crystal & symmetry & functional & remark & total magnetic moment per atom [μB/atom] \\
\hline
LaOsO$_3$ & Pnma, No. 62 & DFT (r2SCAN) & the magnetic order is undecided & 0.20 \\